DFT results

Q³ α-cristobalite SiO$_{2}$(101) surface (4.9 SiOH nm⁻²), band of the torsion of OH bonded to Hf (one mode per cell) at the reacting site after the step Hf-O-H* + SiMe3(NMe2) → Hf-O-SiMe3* + HNMe2 (earlier: HfCl4 binds at O-H and loses Cl as HCl, then H2O replaces the grafted group's Cl with OH, releasing HCl (three times)), cell area 1.6 nm² | rev-vdW-DF2 (remark: such values missed their lab check in r2SCAN+rVV10; another conformer than in r2SCAN+rVV10; the product may have lower forms; less sure, as it couples to atoms that were held) | harmonic frequency 445 cm-1